When a neutral Y-on-Ta antisite (site 2 of 2) in YScTa2O8 in P2 (24-atom cell) is calculated with HSE06, the calculated widest gap near the Fermi level is 4.354 eV, the calculated gap between filled and empty levels is 0.744 eV, the net spin moment of the cell is 2 μB and the largest spin moment on one atom is 0.612 μB.